DFT results

Compound  Space group  Case  Method  Remark  Result
diamond cubic Si  Fd-3m  defect pair of tin on a lattice site and a nitrogen interstitial defect, overall spin moment 1 μB when the defect charge is 0, 0 μB when it is -1, metastable arrangement when it is 0  DD-r2SCAN  such values missed their lab check  relaxation energy (charge 0, from the geometry of charge -1) 0.23 eV; Huang Rhys factor (charge 0, from the geometry of charge -1) 12; effective phonon energy (charge 0, along the 0/-1 configuration coordinate) 19 meV; relaxation energy (charge -1, from the geometry of charge 0) 0.17 eV; Huang Rhys factor (charge -1, from the geometry of charge 0) 9.2; effective phonon energy (charge -1, along the 0/-1 configuration coordinate) 19 meV
amorphous InGaZnO4  -  O atom (neighbours Ga at 1.85 Å (which has 4 O), Zn at 1.99 Å (4 O), Zn at 2.00 Å (4 O), In at 2.44 Å (5 O); 1.94 Å from the defect) at an O vacancy (charge +2; the missing O was bonded to 1 In and 2 Zn; nearest metals Zn at 2.0 Å, In at 2.2 Å, Zn at 2.4 Å, Ga at 2.7 Å and Ga at 2.7 Å)  r2SCAN with a full core hole  such values missed their lab check; a learned potential made the glass  shift of the onset of the O K-edge absorption (relative to the same atom without the defect) -0.15 eV; shift of the centroid of the O K-edge absorption (relative to the same atom without the defect) 0.04 eV
hydroxylated monoclinic HfO2(-111), with 2.3 terminal OH and 2.3 bridging OH per nm²  -  O atom (in C8H19N2OW; bonded to H and W, and to Hf of the surface) of the adsorbed product of the step O-W(NtBu)2(NMe2)* + H2O → O-W(NtBu)2(OH)* + HNMe2 (earlier: W(NtBu)2(NMe2)2 binds at O-H and loses NMe2 as HNMe2), coverage 0.76 per nm²  r2SCAN ΔSCF on r2SCAN+rVV10 geometries  not checked against measurements; the product may have lower forms  core-level O 1s binding-energy shift (relative to O bonded to 2 H in gaseous H2O) -2.35 eV; initial-state part of the O 1s shift (relative to O bonded to 2 H in gaseous H2O) 1.13 eV; final-state (screening) part of the O 1s shift (relative to O bonded to 2 H in gaseous H2O) -3.48 eV
gas-phase conversion of Ga(C2H5)3 to Ga(C2H5)2(CH3S) via protonolysis by CH3SH with release of C2H6  -  -  ωB97M-V//ωB97X-D3(BJ)  -  Eckart tunneling factor at the highest transition state (100 °C) 2.9; Eckart tunneling factor at the highest transition state (200 °C) 1.9; Eckart tunneling factor at the highest transition state (300 °C) 1.5; Eckart tunneling factor at the highest transition state (400 °C) 1.4
zinc blende SiC  -  substitutional silver impurity at the silicon site, μ_tot(q = 0) = 3 μB, μ_tot(q = -1) = 2 μB  r2SCAN  the spin is unsure; the carrier changes its orbital on the way; from an extrapolated curve; such barriers missed their lab check, and real ones can be far lower  classical capture barrier from the configuration-coordinate curves (electron capture at charge 0) 0.05 eV; classical capture barrier from the configuration-coordinate curves (hole capture at charge -1) 1.33 eV
a-InGaZnO (In:Ga:Zn = 2:1:2)  -  O atom (bonded to 1 In and 2 Zn; 2.98 Å from the defect) at interstitial H (charge -1; as H on metal; nearest metals In at 1.8 Å, Zn at 1.9 Å, Ga at 2.7 Å, Zn at 2.8 Å and In at 3.6 Å)  r2SCAN  such values missed their lab check; a learned potential made the glass; usually not the lowest form at this charge; includes a lasting rearrangement of the glass  quadrupole coupling C_Q of ¹⁷O 5.46 MHz; field-gradient asymmetry η 0.47
CoCl2* dissociation into CoCl* and Cl* on Si-terminated CoSi2(111) with 5.4 preadsorbed Co atoms per nm²  -  simulation cell of 1.12 nm² in the surface plane  optB88-vdW//rev-vdW-DF2  this method puts whole depositions too far uphill  reaction energy (each species adsorbed separately) 0.17 eV
ordered Hf0.5Zr0.5O2  Pc  defect pair of an oxygen-site vacancy and a zirconium-site vacancy, O site, 1 Hf + 2 Zr neighbours at a mean 2.11 Å, net moment 1 μB at charge +1 and 0 μB at charge 0, metastable form at charge +1  r2SCAN  the host also self-traps holes; from an extrapolated curve; such barriers missed their lab check, and real ones can be far lower  classical capture barrier from the configuration-coordinate curves (hole capture at charge 0) 0.12 eV; Marcus capture barrier (hole capture at charge 0) 0.14 eV